Sr2CoVO6 (space group P4/mmm), at 4 GPa | DFT (PBEsol) | length of lattice vector a 3.782 angstrom | lattice parameter c 7.466 angstrom | crystal density 5.926 g/cm3 | mean nearest-neighbor separation 2.013 angstrom | shortest V nearest-neighbour distance 1.826 angstrom | largest V–ligand distance in the first coordination shell 1.891 angstrom
NaBaZrNbO6 (space group F-43m) | DFT (LDA) | length of lattice vector a 8.100 angstrom | crystal density 5.505 g/cm3 | mean nearest-neighbor separation 2.163 angstrom
TiSn₂S₂Se₄ (space group P3m1), uniaxial strain ε = -1% along [11-20] | PBE+D3(BJ) | length of lattice vector a 3.671 angstrom | lattice parameter c 17.78 angstrom | crystal density 5.357 g/cm3 | mean nearest-neighbor separation 2.612 angstrom | shortest S nearest-neighbour distance 2.577 angstrom | largest S–ligand distance in the first coordination shell 2.591 angstrom
Ni₃Au₃Sn₂ (space group R-3m) | DFT (r2SCAN) | length of lattice vector a 4.316 angstrom | lattice parameter c 24.14 angstrom | crystal density 12.85 g/cm3 | mean nearest-neighbor separation 2.596 angstrom | shortest Sn nearest-neighbour distance 2.497 angstrom | largest Sn–ligand distance in the first coordination shell 2.902 angstrom